Task: estimate the DD-PBE0 on HSE06 geometries result for a W substitutional on Si (W(Si)) in 4H-silicon carbide in P63mc (4H polytype, charge -1, spin 3/2, on the hexagonal site of Si, about C3v symmetry, nucleus: C with 3 Si at 1.84 to 1.85 Å and 1 W at 2.09 Å, 2.09 Å from the atom with the most spin).
Answer: carbon-13 contact hyperfine coupling -7.55 MHz, b(¹³C) (where A∥ = a + 2b) 0.38 MHz and Voronoi spin population of the atom 0.101 electrons

Task: estimate the DD-PBE0 on HSE06 geometries result for substitutional Al (Al(C)) in diamond (carbon) (charge +1, spin 1, about C3v symmetry, nucleus: C with 4 C at 1.49 to 1.56 Å, 1.49 Å from the atom with the most spin, mean of 3 alike) (remark: probably depends on the cell's size).
Answer: carbon-13 contact hyperfine coupling -4.08 MHz, b(¹³C) (where A∥ = a + 2b) 1.26 MHz and Voronoi spin population of the atom 0.012 electrons